{"compound": "ordered MoSSe0.5Te0.5", "system": "two-dimensional (2D) nanosheet, biaxial strain ε∥ = +1.6%", "method": "HSE06 hybrid DFT", "spectral absorptance of the suspended film at a wavelength of 589 nm [%]": 4.460, "spectral absorptance of the suspended film at a wavelength of 193 nm [%]": 14.53}
{"compound": "ordered PbSe0.5Te0.5", "system": "two-dimensional (2D) nanosheet", "method": "evGW0@r2SCAN", "spectral absorptance of the suspended film at a wavelength of 589 nm [%]": 7.525, "spectral absorptance of the suspended film at a wavelength of 193 nm [%]": 5.543}